DFT results

1. (0001)-oriented Cu2 Rh2 Zn3 surface [R-3m, rhombohedral], film thickness 12.0 Å: r2SCAN+SOC density of states N(E) averaged over approximately E_F ± 0.2 eV 0.488 states/eV per atom
2. (110)-oriented Mo3 Ta1 Ti1 surface [Fmm2, orthorhombic], film thickness 10.4 Å: vdW-DF (remark: doubtful: the average over energy may be far from the value at the Fermi level itself, and can even change the other way) density of states N(E) averaged over approximately E_F ± 0.2 eV 1.006 states/eV per atom
3. B6 Cr1 Hf2 [P6/mmm, hexagonal]: HSE density of states N(E) averaged over approximately E_F ± 0.2 eV 0.129 states/eV per atom, spin polarisation near the Fermi level 36.54 %, maximum site-projected spin moment 2.705 μB
4. (001)-oriented Al8 Ru1 surface [I4/mmm, tetragonal], film thickness 7.8 Å: r²SCAN (remark: doubtful) density of states N(E) averaged over approximately E_F ± 0.2 eV 0.320 states/eV per atom
5. BaPdIn [P-62m]: GGA-PBEsol density of states N(E) averaged over approximately E_F ± 0.2 eV 0.645 states/eV per atom, G_Hill 19.22 GPa, Young's modulus (Voigt–Reuss–Hill average) 51.32 GPa, elastic constant C11 67.28 GPa, elastic constant C12 33.49 GPa, elastic constant C13 49.92 GPa
6. (001)-oriented Ir2 Rh1 surface [Immm, orthorhombic], film thickness 8.1 Å: GGA-PBEsol density of states N(E) averaged over approximately E_F ± 0.2 eV 1.341 states/eV per atom
7. YNbSi [P4/nmm], (100) surface, 11.9 Å film: r2SCAN+D3(BJ) density of states N(E) averaged over approximately E_F ± 0.2 eV 0.924 states/eV per atom
8. (100)-oriented Ag1 Cu1 O1 Te1 surface [P4/nmm, tetragonal], film thickness 5.6 Å: GGA-PBEsol (remark: doubtful) density of states N(E) averaged over approximately E_F ± 0.2 eV 0.645 states/eV per atom
9. (010)-oriented Al1 Cu4 Zn1 surface [C2/m, monoclinic], film thickness 7.0 Å: EV93 (remark: doubtful) density of states N(E) averaged over approximately E_F ± 0.2 eV 0.370 states/eV per atom
10. Al1 Au2 Ca2, thin film exposing the (100) face, film thickness ~15 Å, plane indexed on the ordered lattice: HSE density of states N(E) averaged over approximately E_F ± 0.2 eV 0.407 states/eV per atom
11. Ni1 Y2 Zn1, thin film exposing the (110) face, with a thickness of about 10 Å: r²SCAN density of states N(E) averaged over approximately E_F ± 0.2 eV 0.755 states/eV per atom
12. Sc5Ag4In [P4/mmm], (110) surface, 9.6 Å film: r²SCAN density of states N(E) averaged over approximately E_F ± 0.2 eV 0.877 states/eV per atom
13. (101)-oriented Ba8 Mg1 surface [I4/mmm, tetragonal], film thickness 9.0 Å: BEEF-vdW density of states N(E) averaged over approximately E_F ± 0.2 eV 1.823 states/eV per atom
14. (110)-oriented Ir1 Ni1 Si1 surface [F-43m, cubic], film thickness 15.4 Å: GGA-PBEsol density of states N(E) averaged over approximately E_F ± 0.2 eV 0.543 states/eV per atom
15. Ir1 La3 Pt1 [C2/m, monoclinic]: optB88-vdW density of states N(E) averaged over approximately E_F ± 0.2 eV 0.715 states/eV per atom
16. (010)-oriented Ge1 In5 surface [Cmmm, orthorhombic], film thickness 8.2 Å: BEEF-vdW density of states N(E) averaged over approximately E_F ± 0.2 eV 0.486 states/eV per atom
17. (010)-oriented Ge1 Si1 Ti1 Zr1 surface [Pm, monoclinic], film thickness 16.6 Å: vdW-DF3-opt2 density of states N(E) averaged over approximately E_F ± 0.2 eV 0.506 states/eV per atom
18. (100)-oriented Co2 Cu1 Zr2 surface [P4/mbm, tetragonal], film thickness 13.2 Å: HSE density of states N(E) averaged over approximately E_F ± 0.2 eV 0.766 states/eV per atom
19. triiron silicide (Fe3Si) [P63/mmc, hexagonal]: r2SCAN+SOC density of states N(E) averaged over approximately E_F ± 0.2 eV 0.534 states/eV per atom, maximum site-projected spin moment 2.290 μB, magnitude of the largest atomic orbital magnetic moment 0.041 μB; vs observed: Fe3Si (D0_3 (AlFe3 type), Fm-3m): ordered moment 2.2 μB (for Fe, 0 K, C site)
20. MgHf2In3 [P4/mmm], (110) surface, 4.4 Å film: LDA density of states N(E) averaged over approximately E_F ± 0.2 eV 1.080 states/eV per atom
21. In1 Pt2 Y1, thin film exposing the (010) face, thickness t ≈ 9 Å (ordered-cell indices), Ga substitution at the outermost In sites: HSE density of states N(E) averaged over approximately E_F ± 0.2 eV 0.363 states/eV per atom
22. (100)-oriented Co2 Ru1 Ta1 surface [I4/mmm, tetragonal], film thickness 7.4 Å: HISS density of states N(E) averaged over approximately E_F ± 0.2 eV 0.477 states/eV per atom
23. Mo1 Ru2, thin film exposing the (0001) face, roughly 13 Å in thickness, outermost Ru sites occupied by Co: WC density of states N(E) averaged over approximately E_F ± 0.2 eV 1.132 states/eV per atom, spin polarisation near the Fermi level -16.27 %, maximum site-projected spin moment 0.813 μB
24. (001)-oriented Fe2 Ni2 Pd1 Pt2 surface [C2/m, monoclinic], film thickness 11.7 Å: rMS-RPBEl density of states N(E) averaged over approximately E_F ± 0.2 eV 0.770 states/eV per atom, spin polarisation near the Fermi level -59.43 %, maximum site-projected spin moment 3.404 μB
25. moly disilicide (MoSi2) [Pnma, orthorhombic], (001) face, film thickness 12.5 Å: LDA density of states N(E) averaged over approximately E_F ± 0.2 eV 0.217 states/eV per atom
26. antimony monophosphide (SbP) [P-1, triclinic], 2D sheet, 1-layer-thick film: r2SCAN+D3(BJ) density of states N(E) averaged over approximately E_F ± 0.2 eV 0.115 states/eV per atom
27. (110)-oriented In5 S7 surface [C2/m, monoclinic], film thickness 10.8 Å: GGA-PBEsol density of states N(E) averaged over approximately E_F ± 0.2 eV 0.253 states/eV per atom
28. La3Cu2Zn [P4/mmm], (110) surface, 7.7 Å film: vdW-DF3-opt2 density of states N(E) averaged over approximately E_F ± 0.2 eV 1.063 states/eV per atom
29. (101)-oriented Ga3 Nb5 surface [I4/mcm, tetragonal], film thickness 11.3 Å: r2SCAN+SOC density of states N(E) averaged over approximately E_F ± 0.2 eV 0.808 states/eV per atom
30. (110)-oriented Mg2 Sr3 surface [P4/mmm, tetragonal], film thickness 11.8 Å: GGA-PBEsol density of states N(E) averaged over approximately E_F ± 0.2 eV 1.099 states/eV per atom
31. PtGaAl4 [I41/amd], (110) surface, 8.4 Å film: GGA-PBEsol (remark: doubtful) density of states N(E) averaged over approximately E_F ± 0.2 eV 0.397 states/eV per atom
32. (100)-oriented Ba1 Cu2 Ga1 S4 surface [I-42m, tetragonal], film thickness 12.7 Å: HSE density of states N(E) averaged over approximately E_F ± 0.2 eV 0.382 states/eV per atom